formula; symmetry; functional; result
Ba2Pd6SnP; R-3m, No. 166; r2SCAN meta-GGA; "states at the Fermi level per eV per atom of its element (Ba 5d) 0.33; states at the Fermi level per eV per atom of its element (Pd 4d) 0.26; states at the Fermi level per eV per atom of its element (Sn 5s) 0.021; states at the Fermi level per eV per atom of its element (Sn 5p) 0.99; states at the Fermi level per eV per atom of its element (P 3p) 0.24"
IrZn6; Cmmm, No. 65; r2SCAN meta-GGA; "states at the Fermi level per eV per atom of its element (Ir 5d) 0.49; states at the Fermi level per eV per atom of its element (Zn 3d) 0.008"
CaLaMgGa; F-43m, No. 216; r2SCAN meta-GGA; "states at the Fermi level per eV per atom of its element (Ca 3d) 0.39; states at the Fermi level per eV per atom of its element (La 5d) 0.75; states at the Fermi level per eV per atom of its element (La 4f) 0.091; states at the Fermi level per eV per atom of its element (Ga 4s) 0.034; states at the Fermi level per eV per atom of its element (Ga 4p) 0.13"
Ag6HfF12; R-3, No. 148; r2SCAN meta-GGA; "states at the Fermi level per eV per atom of its element (Ag 4d) 1.00; states at the Fermi level per eV per atom of its element (Hf 5d) 0.025; states at the Fermi level per eV per atom of its element (F 2p) 0.20"
CoRh2Pt9; P4/mmm, No. 123; r2SCAN meta-GGA; "states at the Fermi level per eV per atom of its element (Co 3d) 0.67; states at the Fermi level per eV per atom of its element (Rh 4d) 1.90; states at the Fermi level per eV per atom of its element (Pt 5d) 1.17"
Ag3Hf3S8; R-3m, No. 166; r2SCAN meta-GGA; "states at the Fermi level per eV per atom of its element (Ag 4d) 0.42; states at the Fermi level per eV per atom of its element (Hf 5d) 0.12; states at the Fermi level per eV per atom of its element (S 3p) 0.45"
Ca3IrCu; Pmmn, No. 59; r2SCAN meta-GGA; "states at the Fermi level per eV per atom of its element (Ca 3d) 0.21; states at the Fermi level per eV per atom of its element (Ir 5d) 0.24; states at the Fermi level per eV per atom of its element (Cu 3d) 0.061"
Heusler LuPd2In; Fm-3m, No. 225; r2SCAN meta-GGA; "states at the Fermi level per eV per atom of its element (Lu 5d) 0.54; states at the Fermi level per eV per atom of its element (Lu 4f) 0.001; states at the Fermi level per eV per atom of its element (Pd 4d) 0.21; states at the Fermi level per eV per atom of its element (In 5s) 0.047; states at the Fermi level per eV per atom of its element (In 5p) 0.53"
LaRh3As2; C2/m; r2SCAN meta-GGA; "states at the Fermi level per eV per atom of its element (La 5d) 0.22; states at the Fermi level per eV per atom of its element (La 4f) 0.047; states at the Fermi level per eV per atom of its element (Rh 4d) 0.42; states at the Fermi level per eV per atom of its element (As 4s) 0.016; states at the Fermi level per eV per atom of its element (As 4p) 0.17"
Sc2ZrIr3; P4/mmm, No. 123; r2SCAN meta-GGA; "states at the Fermi level per eV per atom of its element (Sc 3d) 0.20; states at the Fermi level per eV per atom of its element (Zr 4d) 0.73; states at the Fermi level per eV per atom of its element (Ir 5d) 0.27"
Y3FeGa3Sn2; P-62m, No. 189; r2SCAN meta-GGA; "states at the Fermi level per eV per atom of its element (Y 4d) 0.37; states at the Fermi level per eV per atom of its element (Fe 3d) 0.94; states at the Fermi level per eV per atom of its element (Ga 4s) 0.013; states at the Fermi level per eV per atom of its element (Ga 4p) 0.053; states at the Fermi level per eV per atom of its element (Sn 5s) 0.002; states at the Fermi level per eV per atom of its element (Sn 5p) 0.073"
K2FeIrO6; Fm-3m, No. 225; r²SCAN+U; "states at the Fermi level per eV per atom of its element (Fe 3d) 0.080; states at the Fermi level per eV per atom of its element (Ir 5d) 1.40; states at the Fermi level per eV per atom of its element (O 2p) 0.43"
Hf6Pt7Al16; Fm-3m, No. 225; r2SCAN meta-GGA; "states at the Fermi level per eV per atom of its element (Hf 5d) 0.51; states at the Fermi level per eV per atom of its element (Pt 5d) 0.11; states at the Fermi level per eV per atom of its element (Al 3p) 0.19"
YIr2Al4; Pnma, No. 62; r2SCAN meta-GGA; "states at the Fermi level per eV per atom of its element (Y 4d) 0.78; states at the Fermi level per eV per atom of its element (Ir 5d) 0.46; states at the Fermi level per eV per atom of its element (Al 3p) 0.36"
In16Sn12Bi; Cm, No. 8; r2SCAN meta-GGA; "states at the Fermi level per eV per atom of its element (In 5s) 0.11; states at the Fermi level per eV per atom of its element (In 5p) 0.28; states at the Fermi level per eV per atom of its element (Sn 5s) 0.069; states at the Fermi level per eV per atom of its element (Sn 5p) 0.38; states at the Fermi level per eV per atom of its element (Bi 6s) 0.045; states at the Fermi level per eV per atom of its element (Bi 6p) 0.35"
HfCuP2; P4/nmm, No. 129; r2SCAN meta-GGA; "states at the Fermi level per eV per atom of its element (Hf 5d) 0.66; states at the Fermi level per eV per atom of its element (Cu 3d) 0.060; states at the Fermi level per eV per atom of its element (P 3p) 0.13"
Zr6Ni16Ga7; Fm-3m, No. 225; r2SCAN meta-GGA; "states at the Fermi level per eV per atom of its element (Zr 4d) 0.84; states at the Fermi level per eV per atom of its element (Ni 3d) 0.71; states at the Fermi level per eV per atom of its element (Ga 4s) 0.044; states at the Fermi level per eV per atom of its element (Ga 4p) 0.42"
NiPd5Cu4; P4/mmm, No. 123; r2SCAN meta-GGA; "states at the Fermi level per eV per atom of its element (Ni 3d) 1.26; states at the Fermi level per eV per atom of its element (Pd 4d) 0.31; states at the Fermi level per eV per atom of its element (Cu 3d) 0.22"
Sr5Pd2Zn5; C2/m, No. 12; r2SCAN meta-GGA; "states at the Fermi level per eV per atom of its element (Sr 4d) 0.68; states at the Fermi level per eV per atom of its element (Pd 4d) 0.11; states at the Fermi level per eV per atom of its element (Zn 3d) 0.005"
Mn2GaSe4; Fd-3m; r2SCAN meta-GGA; "states at the Fermi level per eV per atom of its element (Mn 3d) 0.25; states at the Fermi level per eV per atom of its element (Ga 4s) 0.025; states at the Fermi level per eV per atom of its element (Ga 4p) 0.018; states at the Fermi level per eV per atom of its element (Se 4p) 0.36"
LaRhAl; Pnma, No. 62; r2SCAN meta-GGA; "states at the Fermi level per eV per atom of its element (La 5d) 0.68; states at the Fermi level per eV per atom of its element (La 4f) 0.077; states at the Fermi level per eV per atom of its element (Rh 4d) 0.30; states at the Fermi level per eV per atom of its element (Al 3p) 0.47"
Zr6NbAl5; P2/m; r2SCAN meta-GGA; "states at the Fermi level per eV per atom of its element (Zr 4d) 0.98; states at the Fermi level per eV per atom of its element (Nb 4d) 0.72; states at the Fermi level per eV per atom of its element (Al 3p) 0.25"
WRu4Ga3; R-3m, No. 166; r2SCAN meta-GGA; "states at the Fermi level per eV per atom of its element (W 5d) 0.26; states at the Fermi level per eV per atom of its element (Ru 4d) 0.44; states at the Fermi level per eV per atom of its element (Ga 4s) 0.011; states at the Fermi level per eV per atom of its element (Ga 4p) 0.083"
Hf6CrSi2; P-62m, No. 189; r2SCAN meta-GGA; "states at the Fermi level per eV per atom of its element (Hf 5d) 0.76; states at the Fermi level per eV per atom of its element (Cr 3d) 0.61; states at the Fermi level per eV per atom of its element (Si 3p) 0.17"